Relaxed structures from a DFT study of interstitial Cu at the 90° Shockley partial in Ge (Fd-3m)

They can include metastable forms and reference structures, such as a clean host or a free molecule. Learned potentials proposed many of the starting structures, and made any amorphous part.

The defect in the dipole's cell (CuGe576, charge +1), relaxed in r2SCAN:
577
Lattice="19.6666 -19.7399 -0.006 21.9507 19.7399 -0.0039 0 0 16.0607" pbc="T T T"
Ge 17.189 -13.554 0.047
Ge 24.106 -13.557 0.039
Ge 19.501 -12.733 0.037
Ge 26.373 -12.688 0.028
Ge 12.457 -10.276 0.033
Ge 19.464 -10.272 -0.007
Ge 14.796 -9.445 -0.003
Ge 10.13 -6.04 0.05
Ge 32.083 3.551 0.027
Ge 32.078 6.068 0.029
Ge 34.413 6.96 0.044
Ge 27.413 9.458 -0.002
Ge 29.752 10.292 0.03
Ge 15.837 12.703 0.031
Ge 22.712 12.747 0.038
Ge 18.106 13.567 0.04
Ge 25.023 13.568 0.049
Ge 21.94 -16.854 0.101
Ge 17.299 -16.015 0.091
Ge 7.799 -6.943 0.056
Ge 10.118 -3.517 0.073
Ge 33.178 -3.052 0.078
Ge 5.276 -2.868 0.116
Ge 36.943 2.881 0.098
Ge 9.039 3.03 0.116
Ge 4.542 3.73 0.101
Ge 18.008 16.019 0.093
Ge 24.921 16.029 0.095
Ge 20.277 16.865 0.104
Ge 39.638 -0.414 0.194
Ge 2.587 0.425 0.203
Ge 37.284 0.422 0.248
Ge 4.941 -0.408 0.269
Ge 32.776 -0.669 0.461
Ge 9.485 0.652 0.549
Ge 30.418 -0.612 1.496
Ge 11.86 0.669 1.492
Ge 25.734 0.434 1.735
Ge 16.444 -0.413 1.762
Ge 23.379 -0.406 1.819
Ge 18.803 0.416 1.825
Ge 29.776 -10.223 1.935
Ge 32.088 -7.086 1.932
Ge 25.234 -6.98 1.939
Ge 20.662 -6.162 1.94
Ge 27.537 -6.172 1.916
Ge 20.768 -3.7 1.897
Ge 27.602 -3.727 1.873
Ge 13.727 -3.628 1.898
Ge 29.919 -2.999 1.88
Ge 16.13 -2.862 1.891
Ge 23.101 -2.859 1.884
Ge 19.096 2.868 1.887
Ge 26.064 2.878 1.885
Ge 12.306 3.05 1.863
Ge 28.47 3.632 1.88
Ge 21.429 3.711 1.897
Ge 14.619 3.756 1.876
Ge 14.678 6.196 1.918
Ge 21.541 6.173 1.941
Ge 16.978 7 1.941
Ge 10.121 7.102 1.936
Ge 12.433 10.238 1.942
Ge 16.001 -12.743 2.049
Ge 22.96 -12.727 2.04
Ge 15.971 -10.269 2.01
Ge 22.92 -10.271 1.993
Ge 18.301 -9.453 1.995
Ge 11.289 -9.422 2.042
Ge 25.212 -9.427 1.98
Ge 18.332 -6.987 1.951
Ge 11.303 -6.91 2.045
Ge 34.359 -6.239 2.04
Ge 13.662 -6.114 1.958
Ge 33.391 2.797 2.049
Ge 28.54 6.12 1.957
Ge 7.85 6.258 2.047
Ge 30.898 6.92 2.026
Ge 23.87 7 1.95
Ge 16.999 9.445 1.983
Ge 30.919 9.434 2.039
Ge 23.906 9.465 1.995
Ge 19.29 10.286 1.995
Ge 26.236 10.281 2.009
Ge 19.254 12.741 2.042
Ge 18.486 -16.845 2.108
Ge 20.777 -16.014 2.1
Ge 13.672 -13.58 2.063
Ge 20.667 -13.558 2.051
Ge 6.587 -6.144 2.069
Ge 34.297 -3.802 2.096
Ge 6.507 -3.669 2.109
Ge 36.533 -2.897 2.113
Ge 8.826 -2.767 2.12
Ge 5.689 2.897 2.12
Ge 35.73 3.684 2.099
Ge 7.911 3.827 2.111
Ge 26.213 12.755 2.05
Ge 21.547 13.571 2.053
Ge 21.44 16.027 2.103
Ge 23.731 16.858 2.111
Ge 1.476 -0.417 2.204
Ge 40.746 0.432 2.195
Ge 36.234 -0.444 2.308
Ge 6.05 0.445 2.301
Ge 33.848 0.33 2.377
Ge 8.43 -0.324 2.486
Cu 31.512 1.016 3.153
Ge 12.926 -0.31 3.574
Ge 26.774 -0.441 3.738
Ge 29.168 0.297 3.687
Ge 15.324 0.427 3.745
Ge 19.92 -0.418 3.839
Ge 22.273 0.43 3.838
Ge 28.629 -9.442 3.945
Ge 28.629 -7.022 3.928
Ge 30.946 -6.324 3.929
Ge 24.109 -6.154 3.941
Ge 30.943 -3.919 3.904
Ge 17.278 -3.698 3.905
Ge 24.201 -3.698 3.898
Ge 19.638 -2.873 3.902
Ge 26.521 -2.888 3.875
Ge 12.557 -2.76 3.897
Ge 29.605 2.767 3.905
Ge 15.668 2.873 3.875
Ge 22.561 2.884 3.902
Ge 17.986 3.699 3.898
Ge 24.921 3.712 3.903
Ge 11.258 3.933 3.896
Ge 18.09 6.158 3.942
Ge 11.261 6.335 3.932
Ge 13.576 7.036 3.93
Ge 26.373 -12.687 4.043
Ge 12.451 -10.284 4.049
Ge 19.463 -10.274 4.008
Ge 26.339 -10.253 3.992
Ge 14.793 -9.451 4.013
Ge 21.773 -9.448 3.995
Ge 14.822 -6.965 3.971
Ge 21.799 -6.989 3.953
Ge 17.176 -6.165 3.954
Ge 32.068 6.05 4.045
Ge 25.026 6.177 3.953
Ge 20.4 6.997 3.953
Ge 27.38 6.973 3.969
Ge 13.578 9.455 3.95
Ge 20.433 9.457 3.997
Ge 27.413 9.458 4.012
Ge 15.867 10.268 3.994
Ge 22.744 10.285 4.009
Ge 29.752 10.291 4.046
Ge 15.836 12.704 4.046
Ge 21.94 -16.854 4.116
Ge 17.299 -16.014 4.108
Ge 17.189 -13.554 4.064
Ge 24.106 -13.556 4.054
Ge 19.5 -12.734 4.052
Ge 7.799 -6.944 4.071
Ge 10.131 -6.04 4.065
Ge 10.119 -3.517 4.087
Ge 33.154 -2.995 4.11
Ge 5.276 -2.868 4.131
Ge 36.944 2.883 4.13
Ge 9.039 3.03 4.131
Ge 32.121 3.497 4.084
Ge 4.542 3.731 4.116
Ge 34.41 6.946 4.064
Ge 22.712 12.746 4.054
Ge 18.106 13.564 4.059
Ge 25.024 13.568 4.063
Ge 18.009 16.016 4.119
Ge 24.921 16.029 4.11
Ge 20.277 16.865 4.119
Ge 39.642 -0.413 4.213
Ge 2.587 0.425 4.219
Ge 4.941 -0.408 4.284
Ge 37.293 0.429 4.302
Ge 32.673 -0.624 4.596
Ge 9.486 0.652 4.564
Ge 11.862 0.669 5.506
Ge 30.294 -0.692 5.591
Ge 16.443 -0.413 5.778
Ge 23.383 -0.406 5.843
Ge 18.803 0.416 5.84
Ge 25.74 0.43 5.8
Ge 32.087 -7.088 5.948
Ge 27.522 -6.195 5.933
Ge 27.567 -3.757 5.899
Ge 20.769 -3.7 5.914
Ge 13.727 -3.628 5.913
Ge 29.885 -3.08 5.9
Ge 16.13 -2.862 5.906
Ge 23.102 -2.859 5.905
Ge 19.097 2.868 5.902
Ge 26.071 2.878 5.904
Ge 12.307 3.05 5.878
Ge 28.477 3.647 5.947
Ge 21.429 3.712 5.913
Ge 14.619 3.756 5.891
Ge 14.678 6.195 5.933
Ge 15.973 -10.268 6.026
Ge 22.915 -10.276 6.009
Ge 29.775 -10.223 5.951
Ge 18.302 -9.452 6.011
Ge 25.206 -9.437 5.996
Ge 18.333 -6.987 5.967
Ge 25.221 -6.993 5.955
Ge 20.663 -6.162 5.956
Ge 34.354 -6.233 6.047
Ge 13.662 -6.113 5.974
Ge 28.543 6.132 5.975
Ge 21.54 6.173 5.956
Ge 16.977 7 5.955
Ge 23.87 7 5.966
Ge 10.121 7.102 5.951
Ge 16.999 9.446 5.997
Ge 23.906 9.465 6.011
Ge 12.432 10.237 5.956
Ge 19.291 10.285 6.01
Ge 26.236 10.282 6.024
Ge 18.486 -16.846 6.125
Ge 20.776 -16.016 6.115
Ge 13.675 -13.579 6.085
Ge 20.664 -13.56 6.067
Ge 16.001 -12.739 6.065
Ge 22.957 -12.731 6.056
Ge 11.289 -9.421 6.058
Ge 11.303 -6.91 6.06
Ge 6.587 -6.145 6.084
Ge 34.294 -3.795 6.107
Ge 6.508 -3.669 6.124
Ge 36.525 -2.888 6.127
Ge 8.826 -2.767 6.134
Ge 33.409 2.783 6.145
Ge 5.689 2.897 6.135
Ge 35.721 3.69 6.125
Ge 7.91 3.827 6.126
Ge 7.85 6.258 6.062
Ge 30.905 6.915 6.055
Ge 30.922 9.43 6.051
Ge 19.255 12.739 6.06
Ge 26.213 12.755 6.065
Ge 21.547 13.572 6.068
Ge 21.441 16.028 6.118
Ge 23.731 16.858 6.126
Ge 1.478 -0.417 6.221
Ge 40.748 0.431 6.215
Ge 36.163 -0.439 6.313
Ge 6.051 0.446 6.315
Ge 8.431 -0.324 6.501
Ge 33.786 0.347 6.506
Ge 12.926 -0.31 7.589
Ge 29.248 0.324 7.642
Ge 26.859 -0.422 7.777
Ge 15.325 0.427 7.761
Ge 28.627 -7.029 7.945
Ge 30.945 -6.335 7.949
Ge 30.951 -3.937 7.928
Ge 17.279 -3.697 7.921
Ge 24.209 -3.69 7.918
Ge 19.638 -2.872 7.919
Ge 26.527 -2.867 7.899
Ge 12.558 -2.76 7.913
Ge 19.919 -0.418 7.855
Ge 22.271 0.431 7.859
Ge 29.654 2.769 7.93
Ge 15.668 2.873 7.89
Ge 22.561 2.884 7.916
Ge 17.986 3.699 7.913
Ge 24.922 3.712 7.921
Ge 11.257 3.933 7.911
Ge 11.261 6.335 7.947
Ge 13.576 7.037 7.945
Ge 19.463 -10.273 8.024
Ge 26.338 -10.257 8.008
Ge 14.796 -9.446 8.029
Ge 21.774 -9.446 8.011
Ge 28.628 -9.447 7.961
Ge 14.824 -6.962 7.986
Ge 21.802 -6.986 7.97
Ge 17.177 -6.163 7.97
Ge 24.112 -6.149 7.958
Ge 18.09 6.158 7.956
Ge 25.026 6.178 7.969
Ge 20.4 6.996 7.969
Ge 27.379 6.977 7.987
Ge 13.578 9.456 7.965
Ge 20.434 9.456 8.012
Ge 27.413 9.461 8.027
Ge 15.866 10.271 8.006
Ge 22.744 10.285 8.023
Ge 21.94 -16.854 8.131
Ge 17.299 -16.016 8.125
Ge 17.188 -13.555 8.079
Ge 24.106 -13.558 8.07
Ge 19.5 -12.734 8.068
Ge 26.372 -12.69 8.059
Ge 12.456 -10.278 8.066
Ge 7.8 -6.945 8.084
Ge 10.131 -6.04 8.08
Ge 10.119 -3.516 8.102
Ge 33.165 -3.017 8.134
Ge 5.276 -2.868 8.145
Ge 36.945 2.88 8.144
Ge 9.039 3.03 8.146
Ge 32.093 3.533 8.099
Ge 4.542 3.729 8.132
Ge 32.08 6.054 8.076
Ge 34.411 6.958 8.081
Ge 29.753 10.29 8.06
Ge 15.834 12.708 8.055
Ge 22.712 12.747 8.068
Ge 18.104 13.568 8.071
Ge 25.024 13.568 8.078
Ge 18.006 16.021 8.13
Ge 24.921 16.029 8.125
Ge 20.275 16.866 8.133
Ge 39.628 -0.413 8.224
Ge 2.59 0.425 8.234
Ge 4.943 -0.408 8.299
Ge 37.272 0.419 8.294
Ge 32.721 -0.641 8.575
Ge 9.485 0.652 8.579
Ge 30.351 -0.659 9.546
Ge 11.861 0.669 9.521
Ge 16.444 -0.412 9.794
Ge 25.745 0.428 9.804
Ge 27.527 -6.186 9.948
Ge 20.77 -3.699 9.931
Ge 27.585 -3.747 9.911
Ge 13.728 -3.627 9.929
Ge 29.898 -3.04 9.902
Ge 16.131 -2.861 9.922
Ge 23.102 -2.857 9.921
Ge 23.389 -0.405 9.86
Ge 18.804 0.417 9.858
Ge 19.096 2.869 9.917
Ge 26.072 2.875 9.921
Ge 12.306 3.05 9.893
Ge 28.474 3.646 9.935
Ge 21.429 3.711 9.929
Ge 14.619 3.757 9.906
Ge 14.677 6.197 9.949
Ge 15.973 -10.268 10.041
Ge 22.917 -10.275 10.024
Ge 29.775 -10.226 9.967
Ge 18.302 -9.452 10.026
Ge 25.208 -9.434 10.011
Ge 32.089 -7.096 9.966
Ge 18.333 -6.986 9.983
Ge 25.226 -6.989 9.971
Ge 20.663 -6.161 9.972
Ge 13.663 -6.112 9.989
Ge 28.544 6.13 9.988
Ge 21.54 6.173 9.971
Ge 16.977 7.001 9.968
Ge 23.87 7.001 9.982
Ge 10.12 7.1 9.967
Ge 16.999 9.446 10.008
Ge 23.906 9.466 10.025
Ge 12.433 10.231 9.973
Ge 19.29 10.286 10.024
Ge 26.235 10.284 10.039
Ge 18.487 -16.846 10.14
Ge 20.777 -16.016 10.131
Ge 13.675 -13.581 10.097
Ge 20.665 -13.56 10.082
Ge 16 -12.741 10.08
Ge 22.958 -12.73 10.071
Ge 11.289 -9.418 10.073
Ge 11.304 -6.908 10.075
Ge 34.358 -6.246 10.065
Ge 6.587 -6.144 10.097
Ge 34.301 -3.815 10.125
Ge 6.508 -3.669 10.139
Ge 36.523 -2.886 10.141
Ge 8.826 -2.767 10.15
Ge 33.39 2.779 10.14
Ge 35.708 3.684 10.131
Ge 7.91 3.825 10.142
Ge 7.85 6.256 10.078
Ge 30.903 6.927 10.068
Ge 30.92 9.436 10.07
Ge 19.254 12.741 10.072
Ge 26.212 12.756 10.08
Ge 21.546 13.571 10.082
Ge 21.44 16.028 10.131
Ge 23.731 16.858 10.14
Ge 1.475 -0.418 10.232
Ge 40.746 0.43 10.222
Ge 5.689 2.896 10.15
Ge 36.164 -0.435 10.325
Ge 6.051 0.445 10.331
Ge 8.431 -0.324 10.517
Ge 33.784 0.337 10.503
Ge 12.926 -0.31 11.604
Ge 29.277 0.324 11.619
Ge 26.878 -0.415 11.778
Ge 15.323 0.428 11.775
Ge 30.95 -3.925 11.929
Ge 17.28 -3.696 11.936
Ge 24.216 -3.687 11.93
Ge 19.639 -2.871 11.934
Ge 26.534 -2.86 11.907
Ge 12.557 -2.759 11.928
Ge 19.923 -0.417 11.872
Ge 22.276 0.43 11.874
Ge 29.65 2.774 11.927
Ge 15.668 2.874 11.905
Ge 22.562 2.885 11.932
Ge 17.985 3.701 11.928
Ge 24.921 3.712 11.933
Ge 11.258 3.933 11.926
Ge 19.464 -10.272 12.039
Ge 26.338 -10.255 12.023
Ge 14.796 -9.445 12.044
Ge 21.775 -9.445 12.026
Ge 28.628 -9.445 11.976
Ge 14.825 -6.961 12.001
Ge 21.804 -6.985 11.984
Ge 28.629 -7.027 11.959
Ge 30.944 -6.326 11.959
Ge 17.178 -6.162 11.985
Ge 24.114 -6.146 11.973
Ge 18.089 6.16 11.972
Ge 25.026 6.178 11.983
Ge 11.261 6.334 11.962
Ge 13.576 7.036 11.963
Ge 20.4 6.997 11.983
Ge 27.379 6.979 11.998
Ge 13.578 9.455 11.984
Ge 20.433 9.457 12.026
Ge 27.412 9.463 12.042
Ge 15.869 10.262 12.023
Ge 22.744 10.285 12.038
Ge 21.94 -16.855 12.146
Ge 17.296 -16.015 12.137
Ge 17.19 -13.555 12.093
Ge 24.106 -13.558 12.085
Ge 19.501 -12.733 12.083
Ge 26.372 -12.689 12.074
Ge 12.457 -10.277 12.079
Ge 7.799 -6.941 12.1
Ge 10.131 -6.038 12.095
Ge 10.119 -3.516 12.118
Ge 33.169 -3.019 12.142
Ge 32.09 3.535 12.099
Ge 4.542 3.73 12.147
Ge 32.079 6.056 12.085
Ge 34.411 6.959 12.093
Ge 29.751 10.296 12.074
Ge 15.84 12.694 12.069
Ge 22.712 12.747 12.083
Ge 18.105 13.566 12.086
Ge 25.023 13.568 12.094
Ge 18.008 16.019 12.14
Ge 24.92 16.029 12.14
Ge 20.276 16.865 12.147
Ge 5.276 -2.869 12.161
Ge 39.636 -0.413 12.236
Ge 2.586 0.424 12.247
Ge 36.942 2.881 12.15
Ge 9.039 3.03 12.161
Ge 4.941 -0.409 12.315
Ge 37.286 0.422 12.299
Ge 32.719 -0.641 12.568
Ge 9.486 0.652 12.595
Ge 30.35 -0.656 13.546
Ge 11.861 0.669 13.537
Ge 16.441 -0.412 13.808
Ge 25.765 0.427 13.811
Ge 20.774 -3.698 13.945
Ge 27.588 -3.744 13.92
Ge 13.727 -3.627 13.944
Ge 29.9 -3.037 13.91
Ge 16.129 -2.861 13.936
Ge 23.107 -2.855 13.934
Ge 23.401 -0.404 13.872
Ge 18.8 0.417 13.87
Ge 19.095 2.869 13.932
Ge 26.072 2.876 13.933
Ge 12.307 3.05 13.909
Ge 28.472 3.649 13.935
Ge 21.428 3.713 13.942
Ge 14.619 3.756 13.922
Ge 22.918 -10.274 14.039
Ge 29.775 -10.224 13.981
Ge 18.303 -9.451 14.041
Ge 25.209 -9.432 14.026
Ge 32.085 -7.085 13.981
Ge 18.335 -6.986 13.998
Ge 25.228 -6.987 13.984
Ge 20.665 -6.16 13.987
Ge 27.528 -6.184 13.961
Ge 13.662 -6.112 14.004
Ge 28.543 6.131 13.999
Ge 14.678 6.195 13.965
Ge 21.54 6.174 13.986
Ge 16.977 7 13.986
Ge 23.869 7.001 13.995
Ge 10.12 7.101 13.982
Ge 16.999 9.446 14.028
Ge 23.906 9.466 14.041
Ge 12.43 10.239 13.989
Ge 19.291 10.285 14.04
Ge 20.777 -16.016 14.145
Ge 13.676 -13.578 14.108
Ge 20.665 -13.559 14.096
Ge 16.001 -12.739 14.094
Ge 22.958 -12.729 14.086
Ge 15.974 -10.267 14.055
Ge 11.289 -9.418 14.087
Ge 11.303 -6.908 14.09
Ge 34.362 -6.258 14.076
Ge 6.587 -6.144 14.114
Ge 34.309 -3.83 14.123
Ge 33.391 2.787 14.137
Ge 35.709 3.688 14.141
Ge 7.85 6.257 14.093
Ge 30.901 6.932 14.074
Ge 30.919 9.44 14.082
Ge 26.236 10.281 14.055
Ge 19.255 12.74 14.087
Ge 26.212 12.755 14.096
Ge 21.547 13.571 14.098
Ge 21.44 16.028 14.146
Ge 18.486 -16.846 14.152
Ge 6.507 -3.669 14.155
Ge 36.525 -2.89 14.151
Ge 8.825 -2.767 14.165
Ge 40.746 0.43 14.238
Ge 5.689 2.897 14.165
Ge 7.91 3.826 14.157
Ge 23.731 16.858 14.157
Ge 1.476 -0.418 14.25
Ge 36.178 -0.437 14.325
Ge 6.05 0.445 14.346
Ge 8.43 -0.324 14.532
Ge 33.809 0.346 14.473
Ge 12.926 -0.31 15.62
Ge 29.293 0.333 15.632
Ge 26.891 -0.418 15.79
Ge 15.324 0.427 15.791
Ge 30.942 -3.912 15.948
Ge 24.218 -3.687 15.944
Ge 19.637 -2.872 15.946
Ge 26.538 -2.861 15.919
Ge 12.557 -2.76 15.943
Ge 19.918 -0.417 15.882
Ge 22.269 0.431 15.878
Ge 29.65 2.781 15.927
Ge 15.668 2.872 15.921
Ge 22.559 2.884 15.945
Ge 17.986 3.699 15.944
Ge 24.918 3.712 15.943
Ge 11.258 3.933 15.942
Ge 26.339 -10.254 16.038
Ge 21.776 -9.444 16.041
Ge 28.629 -9.444 15.991
Ge 14.824 -6.961 16.016
Ge 21.805 -6.984 15.999
Ge 28.628 -7.025 15.973
Ge 30.941 -6.318 15.979
Ge 17.177 -6.163 15.999
Ge 24.116 -6.145 15.987
Ge 17.278 -3.697 15.95
Ge 18.09 6.158 15.988
Ge 25.024 6.177 15.997
Ge 11.261 6.335 15.977
Ge 13.576 7.037 15.976
Ge 20.4 6.997 15.999
Ge 27.379 6.972 16.013
Ge 13.578 9.456 15.996
Ge 20.433 9.457 16.043
Ge 15.868 10.268 16.042
Ge 22.744 10.285 16.054
